Q: What does RPA@r²SCAN give for tetragonal TaVIr2 (I4/mmm)?
A: The energy difference ΔE with respect to the P4/mmm arrangement having 0% dissimilar-atom pairs is -9.540 meV atom⁻¹.